Simulation summary

LiMg2AlO4 (#65); DFT (r2SCAN); TD-DFT reflectivity R at λ = 58.4 nm 27.7 %; TD-DFT reflectivity R at λ = 30.4 nm 0.67 %; TD-DFT optical penetration depth δp at λ = 58.4 nm 5.5 nm; TD-DFT optical penetration depth δp at λ = 30.4 nm 26.0 nm
Pt2SeCl2 (#119); hybrid DFT (HSE06); calculated energy gap 2.0 eV
SrGaSbO (#186); hybrid DFT (HSE06); calculated direct band gap 2.03 eV
MnCoAl2 (#123); DFT (r2SCAN); magnetic moment 0.6 Bohr magnetons per atom
LaTe2O5Cl (#38); r²SCAN+rVV10; average volume per atom 18 A^3/atom
Be2TiO4 (#43); DFT (r2SCAN); magnetic moment 0.0 Bohr magnetons per atom
BiInTeSe2 (#160); hybrid DFT (HSE06); calculated direct band gap 1.54 eV
MgCoRh2 (#225); DFT (r2SCAN); average volume per atom 14 A^3/atom
Li2ZnMo2N4 (R-3m), temperature: 300; Boltzmann equation in r²SCAN; average κL at 300 K (BTE, r2SCAN) 15.30 W/m-K; lowest directional κL at 300 K (r2SCAN) 3.06 W/m-K; ratio of the largest to the smallest principal lattice thermal conductivity at 300 K calculated with r2SCAN 7.0; average frequency-normalised phonon broadening at 300 K at the r2SCAN level 0.9 %; r2SCAN BTE coherent share of κ_lat at 300 K 1 %
MgBe2N2 (P-3m1); r²SCAN, of the electrons alone, at long wavelengths; optical refractive index 2.090; Δn 0.060
YAlN2 (#156); hybrid DFT (HSE06); calculated energy gap 3.5 eV
Cs2Ag2TiS4 (#132); r²SCAN+rVV10; volumetric mass density 4.46 g/cm3; decomposition energy (negative if stable) -53 meV per atom; atomization energy per atom 3.99 eV per atom